DFT results

| crystal | symmetry | theory | energy of formation [eV/atom] | measured |
|---|---|---|---|---|
| BaMg₂Ga₂N₄ | Cm, #8 | DFT (r2SCAN) | -0.8 | - |
| CaNi₂O₃(O₂) | Pmmn, #59 | r²SCAN+U | -1.3 | - |
| Ca₆CoN₅ | P6₃/mcm, #193 | DFT (r2SCAN) | -0.9 | - |
| two-layer pseudowollastonite (CaSiO₃) | C2/c, #15 | DFT (r2SCAN) | -3.3 | formation enthalpy = -377.4 kcal/mol, or -3.273 eV/atom (α (pseudowollastonite), 298 K) |
| NaHgF₃ | P2₁3, #198 | DFT (r2SCAN) | -2.1 | - |
| Ti₁₅TaO₃₂ | P4̄m2, #115 | r²SCAN+U | -3.3 | - |
| Hg3S2F2 | I213 | DFT (r2SCAN) | -0.9 | - |
| RbVP2S7 | C2 | r²SCAN+rVV10 | -0.8 | - |
| BaAsS₂ | P2₁/c, #14 | r²SCAN+rVV10 | -1.4 | - |
| SrCu₄TiO(PO₄)₄ | P42₁2, #90 | DFT (r2SCAN) | -2.2 | - |
| CrGeSe₃ | R3̄, #148 | r²SCAN+rVV10 | -0.6 | - |
| RuTe₂ | Pa3̄, #205 | DFT (r2SCAN) | -0.4 | formation enthalpy = -179 kJ/mol (pyrite type, 298 K) |